Simulation summary

formula & system & functional & remark & static-lattice sublimation energy [kJ/mol] & latent heat of sublimation at 298 K, estimated by subtracting 2RT from the static energy [kJ/mol] \\
\hline
solid Mo(C5H8N2)2(C5H7N2)2(NtBu)2 (C5H8N2 has SMILES Cc1cc(C)[nH]n1, C5H7N2 has SMILES Cc1cc(C)[n-]n1) & molecular crystal, space group Pc, 2 formula units per primitive cell & r2SCAN+rVV10//rev-vdW-DF2 & the same calculation in rev-vdW-DF2 missed its lab check on differences between like compounds & 181.5 & 176.6 \\